Simulation summary

| Formula | Symmetry | Case | Functional | Remark | Density of states within about 0.4 eV of the Fermi level [states/eV per atom] |
|---|---|---|---|---|---|
| rhombohedral WPt5 | No. 155 | - | HSE06 | - | 0.630 |
| orthorhombic Hf5ZrVSb2 | No. 38 | - | LDA | - | 0.789 |
| La2ZnO2 | I4/mmm | S substituting for O, 1 in 10 | r2SCAN+D3(BJ)-ATM | - | 0.439 |
| rhombohedral Hf4Ti3N7 | No. 160 | C-on-N substitution (C_N) (site 5 of 7), 14.3% C doping | HSE06 | - | 0.259 |
| tetragonal ZrTiAg | No. 129 | - | LDA | - | 0.887 |
| tetragonal Ta4AlS8 | No. 119 | neutral N at an interstitial site (N_i), calculated in a cell of 26 atoms | r2SCAN | - | 0.274 |
| trigonal ScZrN | No. 156 | - | HSE06 | - | 0.496 |
| tetragonal Pt7ZnSi2 | No. 139 | neutral Zn-on-Pt antisite (Zn_Pt) (12-fold site), calculated in a cell of 30 atoms | HSE06 | - | 0.266 |
| Sr3Sn5 | Cmcm | - | TM | - | 0.410 |
| Y2Pt4NiAl3 | P-4m2 | - | HSE06 | - | 0.410 |
| monoclinic YCuAl2 | No. 12 | - | LDA | - | 0.530 |
| fluorite-type PtSn2 | Fm-3m | Nb substituting for Sn, 1 in 16 | HSE06 | - | 0.305 |
| orthorhombic Ti2Ir3Pt3 | No. 47 | neutral Ir-on-Pt antisite (Ir_Pt) (next to 6 Ir, 2 Pt and 4 Ti), calculated in a cell of 32 atoms | HSE06 | - | 0.334 |
| TaW3SSe7 | Cm | neutral Se vacancy (site 6 of 7), 24-atom cell | LDA | doubtful: the cells may differ in a second way, such as a distortion that only some of them made, so their differences needn't come from the stated change | 0.311 |
| tetragonal Sc12TiIn3 | No. 123 | neutral O at an interstitial site (O_i), calculated in a cell of 32 atoms | PBEsol | - | 1.317 |
| Sc4PdNi2Zn | R-3m | - | BEEF-vdW | - | 0.783 |